DFT results

Within r²SCAN shifted to the HSE06 gap, AlLaO8V2 [P-3m1] is found to have a photon energy at which the direct absorption coefficient reaches 1 μm⁻¹ of 4.99 eV, a calculated offset of the absorption onset above the band gap of 0.17 eV, a photon energy at which the direct absorption coefficient reaches 10 μm⁻¹ of 5.22 eV, an absorption coefficient at 589 nm from direct transitions of 0.00 per μm and a η_max of an ideal 0.5 μm thick solar cell (direct transitions only) of 0.0 %.
Within r²SCAN shifted to the HSE06 gap, Cs3H7Os [Fmm2] is found to have a photon energy at which the direct absorption coefficient reaches 1 μm⁻¹ of 3.75 eV, a calculated offset of the absorption onset above the band gap of 0.37 eV, a photon energy at which the direct absorption coefficient reaches 10 μm⁻¹ of 3.99 eV, an absorption coefficient at 589 nm from direct transitions of 0.00 per μm and a η_max of an ideal 0.5 μm thick solar cell (direct transitions only) of 0.5 %.
B5Be2GdO11 [Pna21] was studied in r²SCAN shifted to the HSE06 gap, where its photon energy at which the direct absorption coefficient reaches 1 μm⁻¹ equals 7.29 eV, its calculated offset of the absorption onset above the band gap equals 0.24 eV, its photon energy at which the direct absorption coefficient reaches 10 μm⁻¹ equals 9.46 eV, its absorption coefficient at 589 nm from direct transitions equals 0.00 per μm and its η_max of an ideal 0.5 μm thick solar cell (direct transitions only) equals 0.0 %.
Within r²SCAN+U shifted to the HSE06 gap, AlFeO3 [Pna21] is found to have a photon energy at which the direct absorption coefficient reaches 1 μm⁻¹ of 3.95 eV, a calculated offset of the absorption onset above the band gap of 0.31 eV, a photon energy at which the direct absorption coefficient reaches 10 μm⁻¹ of 4.10 eV, an absorption coefficient at 589 nm from direct transitions of 0.00 per μm and a η_max of an ideal 0.5 μm thick solar cell (direct transitions only) of 0.1 %.
InMg2O6Pa [R3] was studied in r²SCAN shifted to the HSE06 gap, where its photon energy at which the direct absorption coefficient reaches 1 μm⁻¹ equals 5.28 eV, its calculated offset of the absorption onset above the band gap equals 0.26 eV, its photon energy at which the direct absorption coefficient reaches 10 μm⁻¹ equals 5.82 eV, its absorption coefficient at 589 nm from direct transitions equals 0.00 per μm and its η_max of an ideal 0.5 μm thick solar cell (direct transitions only) equals 0.0 %.
Within r²SCAN+rVV10 shifted to the HSE06 gap, NaLiCaBr4 [Imma] is found to have a photon energy at which the direct absorption coefficient reaches 1 μm⁻¹ of 5.91 eV, a calculated offset of the absorption onset above the band gap of 0.13 eV, a photon energy at which the direct absorption coefficient reaches 10 μm⁻¹ of 6.61 eV, an absorption coefficient at 589 nm from direct transitions of 0.00 per μm and a η_max of an ideal 0.5 μm thick solar cell (direct transitions only) of 0.0 %.
Within r²SCAN+rVV10 shifted to the HSE06 gap, BrCl3Zn2 [Pmm2] is found to have a photon energy at which the direct absorption coefficient reaches 1 μm⁻¹ of 4.96 eV, a calculated offset of the absorption onset above the band gap of 0.56 eV, a photon energy at which the direct absorption coefficient reaches 10 μm⁻¹ of 5.96 eV, an absorption coefficient at 589 nm from direct transitions of 0.00 per μm and a η_max of an ideal 0.5 μm thick solar cell (direct transitions only) of 0.0 %.
SrBiO3 [R3] was studied in r²SCAN shifted to the HSE06 gap, where its photon energy at which the direct absorption coefficient reaches 1 μm⁻¹ equals 2.97 eV, its calculated offset of the absorption onset above the band gap equals 0.05 eV, its photon energy at which the direct absorption coefficient reaches 10 μm⁻¹ equals 2.98 eV, its absorption coefficient at 589 nm from direct transitions equals 0.00 per μm and its η_max of an ideal 0.5 μm thick solar cell (direct transitions only) equals 3.3 %.
AgF6GaMg [P-31c] was studied in r²SCAN shifted to the HSE06 gap, where its photon energy at which the direct absorption coefficient reaches 1 μm⁻¹ equals 5.26 eV, its calculated offset of the absorption onset above the band gap equals 0.70 eV, its photon energy at which the direct absorption coefficient reaches 10 μm⁻¹ equals 8.00 eV, its absorption coefficient at 589 nm from direct transitions equals 0.00 per μm and its η_max of an ideal 0.5 μm thick solar cell (direct transitions only) equals 0.0 %.
Br10O4Pb9 [P4/n] was studied in r²SCAN shifted to the HSE06 gap with spin–orbit coupling, where its photon energy at which the direct absorption coefficient reaches 1 μm⁻¹ equals 3.18 eV, its calculated offset of the absorption onset above the band gap equals 0.13 eV, its photon energy at which the direct absorption coefficient reaches 10 μm⁻¹ equals 3.45 eV, its absorption coefficient at 589 nm from direct transitions equals 0.00 per μm and its η_max of an ideal 0.5 μm thick solar cell (direct transitions only) equals 2.9 %.
C8H18O4S4 [C2/c] was studied in r²SCAN+rVV10 shifted to the HSE06 gap, where its photon energy at which the direct absorption coefficient reaches 1 μm⁻¹ equals 5.24 eV, its calculated offset of the absorption onset above the band gap equals 0.03 eV, its photon energy at which the direct absorption coefficient reaches 10 μm⁻¹ equals 5.26 eV, its absorption coefficient at 589 nm from direct transitions equals 0.00 per μm and its η_max of an ideal 0.5 μm thick solar cell (direct transitions only) equals 0.0 %.
Within r²SCAN+rVV10 shifted to the HSE06 gap, Ca2CdCl9Cs3 [P-3m1] is found to have a photon energy at which the direct absorption coefficient reaches 1 μm⁻¹ of 6.18 eV, a calculated offset of the absorption onset above the band gap of 0.25 eV, a photon energy at which the direct absorption coefficient reaches 10 μm⁻¹ of 6.46 eV, an absorption coefficient at 589 nm from direct transitions of 0.00 per μm and a η_max of an ideal 0.5 μm thick solar cell (direct transitions only) of 0.0 %.